Crystal, Space group, Case, expt., Method, Remark, Result
NiYLaO₄, Cmc2₁, -, -, r2SCAN+U, -, density 6.40 g/cm³; decomposition energy (negative if stable) 91 meV atom⁻¹
CoMn₆VTi₄, R3̄m, -, -, r2SCAN, -, density 6.10 g/cm³; cohesive energy (E_coh) 4.12 eV/atom; density of states at the Fermi energy 0.679 per eV per atom
SnPd₂Li, Fm3̄m, -, -, r2SCAN, -, formation enthalpy -0.64 eV/atom
TaCu₂KS₄, Ama2, -, -, HSE06, -, calculated band gap 3.00 eV
V₂LiO₄, Fd3̄m, -, -, r2SCAN, -, bulk modulus 152 GPa
Cs2CdSe2, Ibam, -, -, HSE06 under pressure (with r2SCAN+rVV10's cells and pressures), -, derivative of the minimum direct HSE06 bandgap with respect to ln V -3.38 eV
ordered Mg₀.₅Zn₀.₅SiP₂, Pc, "gap: HSE06, wavelength: 589, thickness: 500", -, "r2SCAN with independent particles and HSE06's gap, where absorption reaches 1 per μm", -, absorption onset (α = 1 μm⁻¹) 2.86 eV
Cs2K2RhO4, C2/m, -, -, r2SCAN, -, atomic volume 21.6 Å³ per atom
Mn₃Sr₅As₂F₁₀, Cm, -, -, r2SCAN+U, the magnetic order is undecided, E(lowest non-FM order) − E(FM) -256 meV per magnetic atom
Ni₄ScB₂, P4₂/mnm, -, -, r2SCAN, -, total magnetic moment per atom 0.00 μ_B/atom
Cu3Si2Te2O13, P-1, -, -, r2SCAN+D4, -, atomic volume 15.3 Å³ per atom
Ca2TcO4, Pbam, -, -, r2SCAN, -, total magnetic moment per atom 0.00 μ_B/atom
CoNi3Pt4, P4/mmm, -, -, r2SCAN, -, highest magnetic moment on any atom 2.22 μB; magnetization 0.71 T; magnitude of the spin polarization at the Fermi level 66 %; E(lowest non-FM order) − E(FM) 25 meV per magnetic atom
BaB₄O₇, C2, -, -, HSE06, -, calculated band gap 8.56 eV
CsCl-type PbSe, -, -, "PbSe (Fm-3m): shear modulus 25.3 GPa (300 K, from measured sound speeds, ultrasonic pulse-echo), Young's modulus 65.2 GPa (300 K, from measured sound speeds, ultrasonic pulse-echo)", r2SCAN+rVV10, -, shear elastic modulus 17 GPa; E-modulus 46 GPa
CoZrScSi, Amm2, -, -, r2SCAN, -, highest magnetic moment on any atom 1.29 μB; magnetization 0.00 T; magnitude of the spin polarization at the Fermi level 0.0 %; E(lowest non-FM order) − E(FM) -68 meV per magnetic atom
Zr3Fe3Ga2Si, P-62m, -, -, PBE, -, bulk modulus 133 GPa
Li7Sn, Fm-3m, -, -, r2SCAN, -, formation enthalpy -0.17 eV/atom
Bi₂Ge₂Te₅, P3m1, -, -, HSE06, -, calculated band gap 0.48 eV
ordered Ba₀.₄₅Sr₀.₅₅O, R3̄m, -, -, r2SCAN, -, density 5.52 g/cm³; decomposition energy (negative if stable) 23 meV atom⁻¹; cohesive energy (E_coh) 5.23 eV/atom
Sr2PdO2F2, I4/mmm, -, -, r2SCAN, -, formation enthalpy -2.84 eV/atom
CaGeO2(OH)2, Cc, -, -, r2SCAN+rVV10, -, atomic volume 10.3 Å³ per atom
CuNaP, P6₃/mmc, spin-unpolarized, -, r2SCAN, -, density 3.50 g/cm³; cohesive energy (E_coh) 3.10 eV/atom; density of states at the Fermi energy 0.64 per eV per atom
NiP2, Pnma, -, NiP2 (C2/c): formation enthalpy -0.578 eV/atom (298 K), PBE, -, formation enthalpy -0.35 eV/atom